At the r2SCAN+DMFT at 600 K with no U on the anions, paramagnetic, from the conductivity under 0.5 eV level, VIn$_{3}$O$_{6}$ (#148) (remark: as a metal, which may be false) shows a plasma energy from the DMFT conductivity integrated up to 0.5 eV of 0.68 eV.
According to r2SCAN+DMFT at 600 K with a fixed double counting, paramagnetic, from the conductivity under 0.5 eV, Fe2Co3Ga (P-3m1) has a plasma energy from the DMFT conductivity integrated up to 0.5 eV of 3.83 eV.
At the r2SCAN+DMFT at 600 K with J = 0.55 eV and a fixed double counting, paramagnetic, from the conductivity under 0.5 eV level, FeMn$_{3}$La$_{2}$Si$_{4}$ (#115) (j: 0.55, double counting: fixed, bands: r2scan, kelvin: 600, wavelength: 5000) shows a plasma energy from the DMFT conductivity integrated up to 0.5 eV of 3.36 eV.
At the r2SCAN+DMFT at 600 K with a fixed double counting, paramagnetic, from the conductivity under 0.5 eV level, MnFe4Si3 (Im-3m) shows a plasma energy from the DMFT conductivity integrated up to 0.5 eV of 2.26 eV.
At the r2SCAN+DMFT at 600 K with a fixed double counting, paramagnetic, from the conductivity under 0.5 eV level, L10-ordered GaMn (double counting: fixed, kelvin: 600, wavelength: 300) shows a plasma energy from the DMFT conductivity integrated up to 0.5 eV of 3.58 eV.
According to r2SCAN+DMFT at 600 K with a fixed double counting, paramagnetic, from the conductivity under 0.5 eV, Co$_{4}$MnNb (#216) has a plasma energy from the DMFT conductivity integrated up to 0.5 eV of 4.76 eV.
At the r2SCAN+DMFT at 600 K with a fixed double counting, paramagnetic, from the conductivity under 0.5 eV level, Ga$_{2}$Fe$_{6}$B (#225) (double counting: fixed, bands: r2scan, kelvin: 600, wavelength: 5000) shows a plasma energy from the DMFT conductivity integrated up to 0.5 eV of 4.22 eV.
According to r2SCAN+DMFT at 600 K with a fixed double counting, paramagnetic, from the conductivity under 0.5 eV, Fe$_{4}$GdB (#191) has a plasma energy from the DMFT conductivity integrated up to 0.5 eV of 4.33 eV.
According to r2SCAN+DMFT at 600 K with a fixed double counting, paramagnetic, from the conductivity under 0.5 eV, Co$_{4}$Mn$_{3}$Si (#139) has a plasma energy from the DMFT conductivity integrated up to 0.5 eV of 3.61 eV.
According to r2SCAN+DMFT at 600 K with a fixed double counting, paramagnetic, from the conductivity under 0.5 eV, Fe3AlSi2 (P6/mmm) has a plasma energy from the DMFT conductivity integrated up to 0.5 eV of 4.46 eV.
At the r2SCAN+DMFT at 600 K with no U on the anions and a fixed double counting, paramagnetic, from the conductivity under 0.5 eV level, PdMn$_{7}$N$_{2}$ (#123) shows a plasma energy from the DMFT conductivity integrated up to 0.5 eV of 3.38 eV.
At the r2SCAN+DMFT at 600 K with a fixed double counting, paramagnetic, from the conductivity under 0.5 eV level, FeMnB (#12) shows a plasma energy from the DMFT conductivity integrated up to 0.5 eV of 4.85 eV.
At the r2SCAN+DMFT at 600 K with a fixed double counting, paramagnetic, from the conductivity under 0.5 eV level, AlMn$_{6}$Ge (#123) shows a plasma energy from the DMFT conductivity integrated up to 0.5 eV of 3.62 eV.
At the r2SCAN+DMFT at 600 K with no U on the anions, paramagnetic, from the conductivity under 0.5 eV level, Ti$_{4}$ScN$_{6}$ (#63) shows a plasma energy from the DMFT conductivity integrated up to 0.5 eV of 2.61 eV.
At the r2SCAN+DMFT at 600 K with a fixed double counting, paramagnetic, from the conductivity under 0.5 eV level, MnHf$_{2}$ (#227) shows a plasma energy from the DMFT conductivity integrated up to 0.5 eV of 3.54 eV.
According to r2SCAN+DMFT at 600 K with a fixed double counting, paramagnetic, from the conductivity under 0.5 eV, CaCu5-type Ni$_{5}$La (double counting: fixed, kelvin: 600, wavelength: 250) has a plasma energy from the DMFT conductivity integrated up to 0.5 eV of 4.36 eV.
At the r2SCAN+DMFT at 600 K with no U on the anions, paramagnetic, from the conductivity under 0.5 eV level, MgNi4O8 (R3m) (double counting: following, bands: r2scan, kelvin: 600, wavelength: 633) (remark: as a metal, which may be false) shows a plasma energy from the DMFT conductivity integrated up to 0.5 eV of 1.51 eV.
According to r2SCAN+DMFT at 600 K with a fixed double counting, paramagnetic, from the conductivity under 0.5 eV, Al$_{3}$Fe$_{14}$Dy$_{2}$ (#166) has a plasma energy from the DMFT conductivity integrated up to 0.5 eV of 4.02 eV.
According to r2SCAN+DMFT at 600 K with a fixed double counting, paramagnetic, from the conductivity under 0.5 eV, Al$_{2}$Ga$_{2}$Mn$_{3}$ (#12) has a plasma energy from the DMFT conductivity integrated up to 0.5 eV of 3.47 eV.
At the r2SCAN+DMFT at 600 K with no U on the anions, paramagnetic, from the conductivity under 0.5 eV level, Ti$_{4}$MgN$_{5}$ (#12) (double counting: following, bands: r2scan, kelvin: 600, wavelength: 633) shows a plasma energy from the DMFT conductivity integrated up to 0.5 eV of 4.92 eV.
At the r2SCAN+DMFT at 600 K with a fixed double counting, paramagnetic, from the conductivity under 0.5 eV level, Fe$_{7}$Ti (#229) shows a plasma energy from the DMFT conductivity integrated up to 0.5 eV of 5.01 eV.
According to r2SCAN+DMFT at 600 K with no U on the anions and a fixed double counting, paramagnetic, from the conductivity under 0.5 eV, Mn$_{3}$As (#63) has a plasma energy from the DMFT conductivity integrated up to 0.5 eV of 3.23 eV.
According to r2SCAN+DMFT at 600 K with a fixed double counting, paramagnetic, from the conductivity under 0.5 eV, GaFe$_{3}$Si$_{2}$ (#191) has a plasma energy from the DMFT conductivity integrated up to 0.5 eV of 4.34 eV.
According to r2SCAN+DMFT at 600 K with a fixed double counting, paramagnetic, from the conductivity under 0.5 eV, Co$_{7}$Fe$_{9}$ (#221) has a plasma energy from the DMFT conductivity integrated up to 0.5 eV of 5.23 eV.